DFT results

According to HSE06 hybrid DFT, GdNO5H2 (space group P21) has an E_f of -1.52 eV per atom.

Measurements on KCl (Fm-3m) find a formation enthalpy of -436.7 kJ/mol, or -2.263 eV/atom (cubic). At the DFT-LDA level, rock-salt KCl (space group Fm-3m) shows an E_f of -2.14 eV per atom.

According to r²SCAN0, Al2Fe3Si4 (space group Cmcm) has an E_f of 0.09 eV per atom.

At the DFT (PBEsol) level, Dy4GaSbS9 (space group Aea2) shows an E_f of -1.61 eV per atom.